Relaxed structures from a DFT study of the reaction O-ZnEt* + H2O2 → O-Zn(OEt)* + H2O (oxidant's insertion; following O-H* + ZnEt2 → O-ZnEt* + C2H6; the grafted Zn is bonded to one O and one OH of the surface) on hydroxylated wurtzite ZnO(0001), with 5.6 bridging OH per nm²

They can include metastable forms and reference structures, such as a clean host or a free molecule. Learned potentials proposed many of the starting structures, and made any amorphous part.

A slab (C2H18O56Zn49), relaxed in r2SCAN+rVV10 with the first 54 atoms held:
125
Lattice="11.174 0 0 -5.587 9.677 0 0 0 27.5" pbc="T T F"
H 0.863 1.576 6
H 6.45 1.576 6
H 0.863 4.802 6
H 6.45 4.801 6
H 0.863 8.027 6
H 6.45 8.027 6
O 0.86 1.577 6.964
O 6.447 1.577 6.964
O 3.672 3.197 6.997
O 9.259 3.197 6.997
O 0.86 4.803 6.964
O 6.447 4.803 6.964
O -1.915 6.423 6.997
O 3.672 6.423 6.997
O 0.86 8.028 6.964
O 6.447 8.029 6.964
O -1.915 9.648 6.997
O 3.672 9.649 6.997
Zn 4.475 1.585 7.592
Zn 10.062 1.585 7.592
Zn 1.898 3.19 7.625
Zn 7.486 3.19 7.625
Zn -1.112 4.81 7.592
Zn 4.475 4.81 7.592
Zn -3.689 6.416 7.625
Zn 1.899 6.416 7.625
Zn -1.112 8.036 7.592
Zn 4.475 8.036 7.592
Zn -3.689 9.642 7.625
Zn 1.898 9.642 7.625
O 4.606 1.587 9.586
O 10.193 1.587 9.586
O 1.751 3.179 9.559
O 7.339 3.179 9.559
O -0.981 4.812 9.586
O 4.606 4.812 9.586
O 1.752 6.405 9.559
O 7.339 6.405 9.559
O -0.981 8.038 9.586
O 4.606 8.038 9.586
O -3.836 9.63 9.559
O 1.751 9.63 9.559
Zn 3.638 3.2 10.166
Zn 9.225 3.2 10.166
Zn -1.949 6.425 10.166
Zn 3.638 6.425 10.166
Zn -1.949 9.651 10.166
Zn 3.638 9.651 10.166
Zn 0.864 1.565 10.272
Zn 6.451 1.565 10.272
Zn 0.864 4.791 10.272
Zn 6.451 4.79 10.272
Zn 0.864 8.016 10.272
Zn 6.451 8.016 10.272
O 3.58 3.199 12.145
O 9.167 3.158 12.124
O -1.973 6.398 12.117
O 3.627 6.455 12.135
O -2.006 9.65 12.134
O 3.586 9.669 12.147
O 6.429 1.573 12.208
O 0.918 4.819 12.227
O 6.457 4.78 12.213
O 0.87 8.02 12.203
O 6.479 8.01 12.245
O 0.885 1.579 12.265
Zn -1.012 4.767 12.638
Zn 4.543 1.585 12.744
Zn 4.552 4.813 12.701
Zn -1.031 8.034 12.679
Zn 4.563 8.073 12.724
Zn 10.145 1.587 12.775
Zn 7.349 3.161 12.931
Zn 7.394 6.364 12.892
Zn 1.814 6.453 12.922
Zn -3.797 9.626 12.947
Zn 1.737 9.643 12.915
Zn 1.784 3.208 12.968
O -0.98 4.677 14.55
O 4.528 4.855 14.632
O -1.082 8.005 14.597
O 4.479 1.584 14.674
O 10.168 1.591 14.736
O 4.597 8.173 14.683
O 7.325 3.142 14.894
O 7.468 6.285 14.883
O 1.892 6.529 14.906
O 1.673 9.619 14.867
O 1.777 3.265 15.025
O -3.799 9.56 14.996
Zn -1.774 6.327 15.241
Zn 9.133 0.017 15.267
Zn 9.214 3.204 15.336
Zn 3.778 6.506 15.337
Zn 3.731 3.232 15.357
Zn 6.404 7.866 15.401
Zn -1.858 9.608 15.362
Zn 0.817 1.564 15.491
Zn 0.77 4.958 15.451
Zn 6.288 4.743 15.558
Zn 0.635 7.988 15.627
Zn 6.278 1.537 15.677
O 5.307 3.225 16.719
O -0.227 6.21 16.652
O 5.386 6.517 16.651
O -0.318 9.565 16.714
O 9.129 0.374 17.309
O -1.589 3.511 17.303
O 0.213 1.458 17.368
H 10.058 0.86 17.454
O 8.069 1.366 17.542
H -0.77 3.006 17.49
H -3.306 7.951 17.5
H 8.585 2.233 17.57
H 5.337 6.628 17.605
H 5.219 3.274 17.675
H -0.39 9.521 17.671
Zn -1.522 5.47 17.809
H 0.829 1.15 18.037
H 7.277 5.694 18.59
C -3.181 7.745 18.572
C -2.987 6.25 18.845
H -2.311 8.325 18.892
H -4.058 8.166 19.082
H -2.825 6.083 19.914

A slab (C2H18O56Zn49), relaxed in r2SCAN+rVV10 with the first 54 atoms held:
125
Lattice="11.174 0 0 -5.587 9.677 0 0 0 27.5" pbc="T T F"
H 0.863 1.576 6
H 6.45 1.576 6
H 0.863 4.802 6
H 6.45 4.801 6
H 0.863 8.027 6
H 6.45 8.027 6
O 0.86 1.577 6.964
O 6.447 1.577 6.964
O 3.672 3.197 6.997
O 9.259 3.197 6.997
O 0.86 4.803 6.964
O 6.447 4.803 6.964
O -1.915 6.423 6.997
O 3.672 6.423 6.997
O 0.86 8.028 6.964
O 6.447 8.029 6.964
O -1.915 9.648 6.997
O 3.672 9.649 6.997
Zn 4.475 1.585 7.592
Zn 10.062 1.585 7.592
Zn 1.898 3.19 7.625
Zn 7.486 3.19 7.625
Zn -1.112 4.81 7.592
Zn 4.475 4.81 7.592
Zn -3.689 6.416 7.625
Zn 1.899 6.416 7.625
Zn -1.112 8.036 7.592
Zn 4.475 8.036 7.592
Zn -3.689 9.642 7.625
Zn 1.898 9.642 7.625
O 4.606 1.587 9.586
O 10.193 1.587 9.586
O 1.751 3.179 9.559
O 7.339 3.179 9.559
O -0.981 4.812 9.586
O 4.606 4.812 9.586
O 1.752 6.405 9.559
O 7.339 6.405 9.559
O -0.981 8.038 9.586
O 4.606 8.038 9.586
O -3.836 9.63 9.559
O 1.751 9.63 9.559
Zn 3.638 3.2 10.166
Zn 9.225 3.2 10.166
Zn -1.949 6.425 10.166
Zn 3.638 6.425 10.166
Zn -1.949 9.651 10.166
Zn 3.638 9.651 10.166
Zn 0.864 1.565 10.272
Zn 6.451 1.565 10.272
Zn 0.864 4.791 10.272
Zn 6.451 4.79 10.272
Zn 0.864 8.016 10.272
Zn 6.451 8.016 10.272
O 3.583 3.206 12.135
O 9.17 3.155 12.128
O -1.967 6.394 12.121
O 3.625 6.457 12.134
O -2.008 9.642 12.125
O 3.588 9.674 12.146
O 6.433 1.56 12.218
O 0.908 4.83 12.224
O 6.46 4.775 12.212
O 0.883 8.036 12.209
O 6.468 8.001 12.239
O 0.878 1.581 12.266
Zn 4.536 1.582 12.712
Zn -1.014 4.759 12.661
Zn 4.555 4.819 12.696
Zn -1.022 8.034 12.671
Zn 4.554 8.079 12.74
Zn 10.136 1.582 12.802
Zn 1.785 3.219 12.94
Zn 7.354 3.159 12.927
Zn 7.394 6.365 12.886
Zn 1.812 6.457 12.921
Zn -3.803 9.617 12.922
Zn 1.767 9.643 12.955
O 4.423 1.581 14.639
O -0.988 4.661 14.579
O 4.53 4.855 14.626
O -1.074 8.013 14.59
O 4.583 8.174 14.69
O 10.173 1.6 14.761
O 7.308 3.129 14.896
O 7.469 6.285 14.875
O 1.886 6.529 14.906
O 1.709 9.641 14.921
O 1.778 3.29 14.984
O -3.812 9.546 14.959
Zn -1.775 6.329 15.218
Zn 3.776 6.505 15.323
Zn 9.176 0.025 15.444
Zn 0.855 1.589 15.392
Zn 3.713 3.243 15.356
Zn 9.199 3.188 15.382
Zn 6.39 7.861 15.391
Zn -1.887 9.599 15.358
Zn 0.766 4.962 15.465
Zn 6.203 1.545 15.563
Zn 6.285 4.748 15.561
Zn 0.635 7.999 15.628
O -0.219 6.257 16.644
O 5.402 6.488 16.648
O 5.282 3.203 16.7
O -0.34 9.593 16.704
O 9.543 0.388 17.339
O -1.682 3.704 17.3
O 0.618 1.321 17.367
H -0.4 0.901 17.479
H 5.394 6.58 17.605
H -3.472 8.03 17.604
H 5.135 3.212 17.65
H -0.485 9.564 17.654
H -0.22 3.008 17.779
H 8.896 3.2 17.866
Zn -1.519 5.686 17.854
H 3.765 9.38 17.984
O 0.639 2.599 18.071
C -3.259 7.869 18.669
H 7.345 5.778 18.816
H -2.418 8.524 18.911
C -2.942 6.403 18.98
H -4.125 8.253 19.221
H -2.69 6.292 20.039

A slab (C2H18O56Zn49), relaxed in r2SCAN+rVV10 with the first 54 atoms held:
125
Lattice="11.174 0 0 -5.587 9.677 0 0 0 27.5" pbc="T T F"
H 0.863 1.576 6
H 6.45 1.576 6
H 0.863 4.802 6
H 6.45 4.801 6
H 0.863 8.027 6
H 6.45 8.027 6
O 0.86 1.577 6.964
O 6.447 1.577 6.964
O 3.672 3.197 6.997
O 9.259 3.197 6.997
O 0.86 4.803 6.964
O 6.447 4.803 6.964
O -1.915 6.423 6.997
O 3.672 6.423 6.997
O 0.86 8.028 6.964
O 6.447 8.029 6.964
O -1.915 9.648 6.997
O 3.672 9.649 6.997
Zn 4.475 1.585 7.592
Zn 10.062 1.585 7.592
Zn 1.898 3.19 7.625
Zn 7.486 3.19 7.625
Zn -1.112 4.81 7.592
Zn 4.475 4.81 7.592
Zn -3.689 6.416 7.625
Zn 1.899 6.416 7.625
Zn -1.112 8.036 7.592
Zn 4.475 8.036 7.592
Zn -3.689 9.642 7.625
Zn 1.898 9.642 7.625
O 4.606 1.587 9.586
O 10.193 1.587 9.586
O 1.751 3.179 9.559
O 7.339 3.179 9.559
O -0.981 4.812 9.586
O 4.606 4.812 9.586
O 1.752 6.405 9.559
O 7.339 6.405 9.559
O -0.981 8.038 9.586
O 4.606 8.038 9.586
O -3.836 9.63 9.559
O 1.751 9.63 9.559
Zn 3.638 3.2 10.166
Zn 9.225 3.2 10.166
Zn -1.949 6.425 10.166
Zn 3.638 6.425 10.166
Zn -1.949 9.651 10.166
Zn 3.638 9.651 10.166
Zn 0.864 1.565 10.272
Zn 6.451 1.565 10.272
Zn 0.864 4.791 10.272
Zn 6.451 4.79 10.272
Zn 0.864 8.016 10.272
Zn 6.451 8.016 10.272
O 3.583 3.206 12.135
O 9.17 3.156 12.127
O -1.966 6.394 12.121
O 3.625 6.457 12.135
O -2.009 9.642 12.124
O 3.588 9.673 12.146
O 6.433 1.56 12.218
O 0.909 4.83 12.224
O 6.46 4.775 12.212
O 0.883 8.036 12.209
O 6.468 8.001 12.24
O 0.878 1.581 12.266
Zn 4.536 1.582 12.712
Zn -1.015 4.759 12.661
Zn 4.555 4.819 12.697
Zn -1.022 8.034 12.671
Zn 4.554 8.079 12.741
Zn 10.135 1.582 12.801
Zn 1.785 3.219 12.94
Zn 7.354 3.159 12.927
Zn 7.395 6.365 12.885
Zn 1.812 6.457 12.922
Zn -3.802 9.617 12.923
Zn 1.767 9.643 12.955
O 4.423 1.58 14.638
O -0.988 4.661 14.578
O 4.53 4.855 14.626
O -1.074 8.013 14.59
O 4.583 8.174 14.692
O 10.172 1.601 14.761
O 7.308 3.129 14.895
O 7.47 6.285 14.874
O 1.887 6.529 14.906
O 1.709 9.641 14.921
O 1.778 3.29 14.983
O -3.812 9.546 14.959
Zn -1.774 6.329 15.219
Zn 3.776 6.505 15.323
Zn 9.176 0.026 15.444
Zn 0.856 1.589 15.391
Zn 3.713 3.242 15.356
Zn 9.199 3.188 15.383
Zn 6.391 7.86 15.39
Zn -1.888 9.599 15.36
Zn 0.766 4.962 15.465
Zn 6.203 1.546 15.564
Zn 6.286 4.747 15.561
Zn 0.636 7.999 15.627
O -0.222 6.256 16.642
O 5.404 6.487 16.648
O 5.284 3.201 16.699
O -0.34 9.593 16.706
O 9.539 0.397 17.339
O -1.681 3.706 17.3
O 0.616 1.324 17.366
H -0.403 0.908 17.479
H 5.137 3.205 17.649
H 5.398 6.581 17.605
H -3.517 8.005 17.63
H -0.485 9.565 17.655
H -0.216 3.013 17.777
H 8.902 3.197 17.867
Zn -1.517 5.686 17.858
H 3.756 9.396 17.989
O 0.643 2.604 18.068
C -3.244 7.872 18.686
H 7.371 5.784 18.887
H -2.39 8.531 18.863
C -2.912 6.413 19.012
H -4.079 8.27 19.276
H -2.626 6.319 20.064

A slab (C2H18O56Zn49), relaxed in r2SCAN+rVV10 with the first 54 atoms held:
125
Lattice="11.174 0 0 -5.587 9.677 0 0 0 27.5" pbc="T T F"
H 0.863 1.576 6
H 6.45 1.576 6
H 0.863 4.802 6
H 6.45 4.802 6
H 0.863 8.027 6
H 6.45 8.027 6
O 0.86 1.577 6.964
O 6.447 1.577 6.964
O 3.672 3.197 6.997
O 9.259 3.197 6.997
O 0.86 4.803 6.964
O 6.447 4.803 6.964
O -1.915 6.423 6.997
O 3.672 6.423 6.997
O 0.86 8.028 6.964
O 6.447 8.029 6.964
O -1.915 9.648 6.997
O 3.672 9.648 6.997
Zn 4.475 1.585 7.592
Zn 10.062 1.585 7.592
Zn 1.898 3.19 7.626
Zn 7.486 3.19 7.626
Zn -1.112 4.81 7.592
Zn 4.475 4.81 7.592
Zn -3.688 6.416 7.626
Zn 1.898 6.416 7.626
Zn -1.112 8.036 7.592
Zn 4.475 8.036 7.592
Zn -3.688 9.642 7.626
Zn 1.898 9.642 7.626
O 4.606 1.587 9.586
O 10.193 1.587 9.586
O 1.752 3.179 9.559
O 7.339 3.179 9.559
O -0.981 4.812 9.586
O 4.606 4.812 9.586
O 1.752 6.405 9.559
O 7.339 6.405 9.559
O -0.981 8.038 9.586
O 4.606 8.038 9.586
O -3.836 9.63 9.559
O 1.752 9.63 9.559
Zn 3.638 3.2 10.166
Zn 9.225 3.2 10.166
Zn -1.949 6.425 10.166
Zn 3.638 6.425 10.166
Zn -1.949 9.651 10.166
Zn 3.638 9.651 10.166
Zn 0.864 1.565 10.272
Zn 6.451 1.565 10.272
Zn 0.864 4.791 10.272
Zn 6.451 4.79 10.272
Zn 0.864 8.016 10.272
Zn 6.451 8.016 10.272
O 3.585 3.206 12.133
O 9.171 3.159 12.127
O -1.967 6.393 12.119
O 3.625 6.457 12.133
O -2.006 9.637 12.127
O 3.59 9.675 12.145
O 6.434 1.56 12.216
O 0.908 4.829 12.224
O 6.461 4.779 12.212
O 0.88 8.036 12.21
O 6.471 7.998 12.241
O 0.878 1.579 12.265
Zn 4.536 1.581 12.708
Zn -1.016 4.764 12.67
Zn 4.556 4.82 12.696
Zn -1.024 8.026 12.683
Zn 4.555 8.079 12.735
Zn 10.135 1.586 12.801
Zn 1.786 3.218 12.937
Zn 7.353 3.16 12.922
Zn 7.402 6.364 12.894
Zn 1.812 6.457 12.918
Zn -3.802 9.616 12.922
Zn 1.767 9.643 12.95
O 4.423 1.581 14.635
O -0.985 4.665 14.585
O 4.529 4.856 14.625
O -1.08 7.997 14.602
O 4.582 8.172 14.685
O 10.168 1.607 14.76
O 7.298 3.128 14.887
O 7.475 6.285 14.884
O 1.886 6.53 14.904
O 1.71 9.642 14.916
O 1.781 3.288 14.978
O -3.814 9.547 14.961
Zn -1.778 6.315 15.281
Zn 3.777 6.506 15.322
Zn -1.884 9.597 15.346
Zn 9.177 0.027 15.435
Zn 0.852 1.592 15.392
Zn 3.714 3.242 15.354
Zn 9.188 3.193 15.384
Zn 0.77 4.962 15.45
Zn 6.39 7.861 15.38
Zn 6.202 1.548 15.561
Zn 6.286 4.749 15.559
Zn 0.641 8.008 15.617
O -0.216 6.271 16.647
O 5.405 6.497 16.647
O 5.28 3.208 16.701
O -0.339 9.599 16.702
O 9.55 0.381 17.331
O -1.747 3.756 17.276
O 0.601 1.349 17.364
H -0.422 0.906 17.469
H 5.396 6.542 17.607
H -0.305 3.016 17.74
H 5.131 3.215 17.651
H -0.474 9.577 17.653
H 8.828 3.285 17.865
O 0.576 2.65 18.028
H 3.78 9.378 17.982
Zn -1.208 5.658 18.072
H 7.082 5.159 18.859
H -3.928 6.909 18.952
C 7.471 5.975 19.478
C -2.197 5.832 19.731
H -2.003 4.934 20.328
H -1.837 6.676 20.323
H 6.892 5.982 20.409

A slab (C2H16O54Zn49), relaxed in r2SCAN+rVV10 with the first 54 atoms held:
121
Lattice="11.174 0 0 -5.587 9.677 0 0 0 27.5" pbc="T T F"
H 0.863 1.576 6
H 6.45 1.576 6
H 0.863 4.802 6
H 6.45 4.802 6
H 0.863 8.027 6
H 6.45 8.027 6
O 0.86 1.577 6.964
O 6.447 1.577 6.964
O 3.672 3.197 6.997
O 9.259 3.197 6.997
O 0.86 4.803 6.964
O 6.447 4.803 6.964
O -1.915 6.423 6.997
O 3.672 6.423 6.997
O 0.86 8.028 6.964
O 6.447 8.029 6.964
O -1.915 9.648 6.997
O 3.672 9.648 6.997
Zn 4.475 1.585 7.592
Zn 10.062 1.585 7.592
Zn 1.898 3.19 7.626
Zn 7.486 3.19 7.626
Zn -1.112 4.81 7.592
Zn 4.475 4.81 7.592
Zn -3.688 6.416 7.626
Zn 1.898 6.416 7.626
Zn -1.112 8.036 7.592
Zn 4.475 8.036 7.592
Zn -3.688 9.642 7.626
Zn 1.898 9.642 7.626
O 4.606 1.587 9.586
O 10.193 1.587 9.586
O 1.752 3.179 9.559
O 7.339 3.179 9.559
O -0.981 4.812 9.586
O 4.606 4.812 9.586
O 1.752 6.405 9.559
O 7.339 6.405 9.559
O -0.981 8.038 9.586
O 4.606 8.038 9.586
O -3.836 9.63 9.559
O 1.752 9.63 9.559
Zn 3.638 3.2 10.166
Zn 9.225 3.2 10.166
Zn -1.949 6.425 10.166
Zn 3.638 6.425 10.166
Zn -1.949 9.651 10.166
Zn 3.638 9.651 10.166
Zn 0.864 1.565 10.272
Zn 6.451 1.565 10.272
Zn 0.864 4.791 10.272
Zn 6.451 4.79 10.272
Zn 0.864 8.016 10.272
Zn 6.451 8.016 10.272
O 3.559 3.192 12.142
O 9.153 3.181 12.116
O -1.991 6.408 12.124
O 3.614 6.432 12.122
O -1.987 9.642 12.117
O 3.591 9.665 12.143
O 6.455 1.557 12.228
O 0.9 4.807 12.236
O 6.459 4.801 12.222
O 0.898 8.046 12.216
O 6.479 8.005 12.221
O 0.875 1.577 12.259
Zn 4.549 1.585 12.698
Zn 10.125 1.602 12.737
Zn -1.032 4.781 12.662
Zn 4.551 4.801 12.692
Zn -1.014 8.026 12.666
Zn 4.567 8.052 12.688
Zn 7.346 3.179 12.934
Zn 1.805 6.445 12.911
Zn -3.788 9.612 12.901
Zn 1.766 3.195 12.981
Zn 7.38 6.394 12.954
Zn 1.784 9.643 12.989
O 4.474 1.581 14.626
O -1.027 4.709 14.576
O 4.497 4.8 14.619
O -1.026 8.009 14.584
O 4.58 8.091 14.618
O 10.117 1.666 14.686
O 7.287 3.172 14.907
O 7.431 6.373 14.949
O 1.871 6.494 14.894
O -3.75 9.569 14.901
O 1.811 9.651 14.991
O 1.714 3.196 15.082
Zn 9.313 0.004 15.346
Zn -1.806 6.37 15.268
Zn 3.76 6.463 15.3
Zn -1.848 9.598 15.315
Zn 0.743 1.458 15.413
Zn 3.685 3.198 15.361
Zn 9.179 3.235 15.39
Zn 0.728 4.944 15.453
Zn 6.232 1.563 15.565
Zn 6.254 4.786 15.568
Zn 0.665 7.981 15.637
Zn 6.319 7.987 15.558
O -0.222 6.268 16.645
O 10.949 0.059 16.682
O 5.25 3.18 16.718
O 5.323 6.43 16.671
O -0.306 9.595 16.695
O -1.603 3.688 17.283
H 10.891 0.149 17.637
H 5.222 6.451 17.626
H -0.444 9.555 17.645
H 5.13 3.188 17.672
H 9.059 3.172 17.912
Zn -1.394 5.583 17.935
H -3.767 7.556 17.951
H -2.374 8.405 18.599
C -3.153 7.679 18.852
C -2.559 6.341 19.311
H 7.811 5.637 19.555
H -3.793 8.146 19.613
H -1.994 6.486 20.237

A slab (C2H16O55Zn49), relaxed in r2SCAN+rVV10 with the first 54 atoms held:
122
Lattice="11.174 0 0 -5.587 9.677 0 0 0 27.5" pbc="T T F"
H 0.863 1.576 6
H 6.45 1.576 6
H 0.863 4.802 6
H 6.45 4.802 6
H 0.863 8.027 6
H 6.45 8.027 6
O 0.86 1.577 6.964
O 6.447 1.577 6.964
O 3.672 3.197 6.997
O 9.259 3.197 6.997
O 0.86 4.803 6.964
O 6.447 4.803 6.964
O -1.915 6.423 6.997
O 3.672 6.423 6.997
O 0.86 8.028 6.964
O 6.447 8.029 6.964
O -1.915 9.648 6.997
O 3.672 9.648 6.997
Zn 4.475 1.585 7.592
Zn 10.062 1.585 7.592
Zn 1.898 3.19 7.626
Zn 7.486 3.19 7.626
Zn -1.112 4.81 7.592
Zn 4.475 4.81 7.592
Zn -3.688 6.416 7.626
Zn 1.898 6.416 7.626
Zn -1.112 8.036 7.592
Zn 4.475 8.036 7.592
Zn -3.688 9.642 7.626
Zn 1.898 9.642 7.626
O 4.606 1.587 9.586
O 10.193 1.587 9.586
O 1.752 3.179 9.559
O 7.339 3.179 9.559
O -0.981 4.812 9.586
O 4.606 4.812 9.586
O 1.752 6.405 9.559
O 7.339 6.405 9.559
O -0.981 8.038 9.586
O 4.606 8.038 9.586
O -3.836 9.63 9.559
O 1.752 9.63 9.559
Zn 3.638 3.2 10.166
Zn 9.225 3.2 10.166
Zn -1.949 6.425 10.166
Zn 3.638 6.425 10.166
Zn -1.949 9.651 10.166
Zn 3.638 9.651 10.166
Zn 0.864 1.565 10.272
Zn 6.451 1.565 10.272
Zn 0.864 4.791 10.272
Zn 6.451 4.79 10.272
Zn 0.864 8.016 10.272
Zn 6.451 8.016 10.272
O 3.599 3.167 12.145
O 9.204 3.242 12.127
O -1.973 6.367 12.108
O 3.593 6.446 12.149
O -1.995 9.624 12.122
O 3.595 9.672 12.136
O 0.897 1.538 12.235
O 6.451 1.573 12.226
O 6.405 4.797 12.195
O 6.453 8.021 12.229
O 0.906 8.059 12.225
O 0.901 4.803 12.261
Zn 4.547 1.544 12.737
Zn 10.147 1.615 12.681
Zn 4.519 4.808 12.726
Zn -1.028 7.999 12.653
Zn 4.548 8.063 12.731
Zn 7.369 3.213 12.847
Zn -1.006 4.819 12.834
Zn 7.385 6.378 12.847
Zn 1.788 3.158 12.924
Zn 1.781 6.448 12.945
Zn -3.777 9.601 12.95
Zn 1.798 9.671 12.955
O -1.033 7.896 14.542
O 10.15 1.706 14.6
O 4.515 1.453 14.682
O 4.413 4.807 14.665
O 4.526 8.148 14.686
O 7.331 3.267 14.799
O -0.94 4.816 14.789
O 7.349 6.304 14.788
O 7.403 0.087 14.98
O 1.803 3.065 14.951
O 1.794 6.536 14.977
O -3.762 9.51 14.981
Zn 9.196 3.236 15.348
Zn 9.332 0.115 15.405
Zn 0.745 1.452 15.444
Zn 6.322 1.696 15.439
Zn 3.725 3.111 15.354
Zn 0.912 4.795 15.441
Zn 3.719 6.493 15.364
Zn 6.357 7.874 15.389
Zn -1.817 9.47 15.44
Zn 6.233 4.801 15.526
Zn -1.971 6.446 15.475
Zn 0.694 8.15 15.482
O 5.352 3.132 16.649
O 5.359 6.495 16.652
O 10.691 0.64 16.859
O -0.455 9.059 16.859
O -1.801 3.228 17.321
O -1.725 6.624 17.346
H -0.859 8.276 17.31
O 0.883 4.681 17.416
H -1.249 2.457 17.53
H 11 0.058 17.559
H 5.318 3.03 17.605
Zn -1.064 4.966 17.635
H 5.369 6.496 17.614
H 2.794 5.327 17.822
H 1.571 6.613 17.784
C 1.751 5.569 18.093
C 1.574 5.457 19.593
H 1.738 4.428 19.919
H 0.559 5.754 19.872
H 2.269 6.111 20.123
